Simulation summary

According to r2SCAN, an iodine-on-tellurium substitution in Cu2SiTe4 (I-42m, no. 121) (12.5% I) has an a of 5.968 Å, a c-axis length of 11.16 Å, an average distance from the dopant site to its 3 nearest neighbors of 2.661 Å and a relative change in mean atomic volume of 2.426 %.
According to r2SCAN, FeCs2F6 (P-3m1, no. 164) has an enthalpy of formation of -2.71 eV per atom.
At the HISS level, Fe2Co3Ni3 (P-1) shows a calculated band gap of 0.00 eV.
At the PBEsol level, the (110) surface plane of ordered FrBr0.4I0.6 (C2/m, no. 12) (15.2 Å film) shows an EA of 1.86 eV.
At the r2SCAN+D3(BJ)-ATM+SOC level, SnOsNbLi (F-43m, no. 216) (remark: doubtful: it includes the strain energy of another functional's geometry) shows an enthalpy of formation of -0.39 eV per atom.
According to HSE06, a rubidium-on-potassium substitution in potassium iodate (R3c, no. 161) (1 in 6) has a substitution energy of 0.00 eV.
According to SevenNet-l3i5 (machine-learned potential), Al2ZnSc3 (P4/mmm, no. 123) (remark: doubtful: it relaxed to a cell whose proportions differ from the given one's by over 8%) has a lowest optical-branch frequency at the BZ center (negative for an imaginary mode) of 102.9 cm-1.
According to r2SCAN+SOC, the (010) surface plane of PdTa4 (Fmmm, no. 69) (9.0 Å film) (remark: doubtful: it includes the strain energy of another functional's geometry) has a surface energy σ of 2.44 J/m^2.
At the HSE06 level, the (100) surface plane of Ag2Ca3F8 (P2/m, no. 10) (20.0 Å film) shows an average nearest-neighbor distance of 2.272 Å, a slab thickness d between the centres of the outermost atoms of 18.50 Å and a shortest interatomic distance d_min of 2.234 Å.
According to r2SCAN+rVV10, a platinum-on-nickel substitution in NiMnP (P-62m, no. 189) (16.7% Pt) has a density of states within about 0.4 eV of the Fermi energy of 0.547 states/eV per atom, a near-E_F spin polarization of -17.76 %, a total magnetization of the cell of 17.68 Bohr magnetons and a largest on-site spin moment of 3.091 Bohr magnetons.
According to PBEsol, the (11-20) surface of Y2SiSe (R-3m) (8.1 Å film) has a vacuum work function of 3.68 eV.
According to HSE06, VMoW2Te8 (P3m1, no. 156) (remark: doubtful: the moment doesn't fit the electron count, so bands are partly filled on this k-mesh) has a calculated HOMO-LUMO gap of 0.000 eV and a largest on-site spin moment of 1.828 Bohr magnetons.
At the PBEsol level, the (110) surface plane of Mg3Ba (Fm-3m, no. 225) (5.5 Å film) (remark: doubtful) shows a density of states within about 0.2 eV of the Fermi energy of 0.938 states/eV per atom.
At the r2SCAN+D3(BJ)-ATM level, Pd substituting for Ag in Au5AgGa2 (I4/mcm) (1 in 4) shows a substitution energy of -0.28 eV.
At the DD-r2SCANH level, a rhodium-on-magnesium substitution in B1 magnesia (1 in 27) (remark: doubtful) shows a calculated maximum bandgap in the neighbourhood of the Fermi energy of 4.809 eV. Experiment gives undoped MgO (rock-salt, Fm-3m) a band gap of 7.8 eV (approximate).
At the SevenNet-0 (machine-learned potential) level, a neutral zirconium-site vacancy (site 1 of 3) in Zr2S3 (P-31c, no. 163) (40-atom cell, S-rich) shows a formation enthalpy of -1.30 eV.
At the PBEsol level, a tin-on-aluminum substitution (14-fold site) in Al3Co4Ti2 (P-3m1, no. 164) (1 in 12) shows a density of states within about 0.4 eV of the Fermi energy of 0.701 states/eV per atom, a total magnetization of the cell of 5.244 Bohr magnetons and a largest on-site spin moment of 0.616 Bohr magnetons.
According to PET-OMat-S (machine-learned potential), the (100) surface of La3Ni2Ge2 (Immm) (10.6 Å film) has a surface energy σ of 0.97 J/m^2.
According to HISS, the (100) surface of MgZn2WN4 (I-42m) (11.7 Å film) has a calculated smallest valence-to-conduction band gap at the same k-point of 1.731 eV.
At the BEEF-vdW level, a nickel-on-manganese substitution in tetragonal manganese mononitride (1 in 16) (remark: doubtful) shows a total magnetization of the cell of 4.199 Bohr magnetons.
According to r2SCAN+rVV10, a neutral selenium-site vacancy in MoTiSeTe3 (P-1, no. 2) (24-atom cell) (remark: doubtful: the average over energy may be far from the value at the Fermi level itself, and can even change the other way) has a density of states within about 0.4 eV of the Fermi energy of 0.478 states/eV per atom.
According to r2SCAN, ZnSc2Y (P4/mmm, no. 123) has a density of states within about 0.4 eV of the Fermi energy of 1.159 states/eV per atom.
At the optB86b-vdW level, U2Ce2B3C5 (Pmm2, no. 25) (remark: doubtful: it includes the strain energy of another functional's geometry) shows an enthalpy of formation of -0.41 eV per atom.
At the PBEsol level, the (100) surface plane of CuNiZr2 (P21/m, no. 11) (9.9 Å film) shows a surface energy σ of 2.12 J/m^2.
At the HSE06 level, a hydrogen-on-oxygen substitution in ruthenium(IV) oxide (P42/mnm, no. 136) (1 in 16) (remark: doubtful: it includes the strain energy of another functional's geometry) shows a substitution energy of 2.28 eV.
According to HSE06, a neutral europium self-interstitial in monazite europium(III) phosphate (24-atom cell) has a near-E_F spin polarization of 100 % and a total magnetization of the cell of 33 Bohr magnetons.
According to MACE-MPA-0+D3(BJ) (machine-learned potential), Mg3ZnBi2Sb2N8 (P1) (remark: doubtful: it relaxed to a cell whose proportions differ from the given one's by over 8%) has a bulk modulus B of 120 GPa.
At the vdW-DF-cx level, a (100) thin film of Al3MoTi2 (about 8 Å thick (on the ordered crystal's own axes)) shows a density of states within about 0.2 eV of the Fermi energy of 0.614 states/eV per atom.
According to vdW-DF3-opt2, Ti4SiN2 (Cmcm) (remark: doubtful: it includes the strain energy of another functional's geometry) has an enthalpy of formation of -1.46 eV per atom.
At the SOGGA level, a neutral silver-site vacancy in Al2AuAgO4 (P-6m2, no. 187) (32-atom cell, from the pure elements) shows a formation enthalpy of 0.47 eV.
At the HISS level, the (100) surface plane of Ni2PtRu (I-4m2, no. 119) (7.3 Å film) (remark: doubtful: it includes the strain energy of another functional's geometry) shows a surface energy σ of 2.77 J/m^2.
At the r2SCAN level, Li substituting for Zn (site 1 of 3) in MgCd2Zn3S6 (Cm) (1 in 9) shows a calculated maximum bandgap in the neighbourhood of the Fermi energy of 2.474 eV and a calculated HOMO-LUMO gap of 0.000 eV.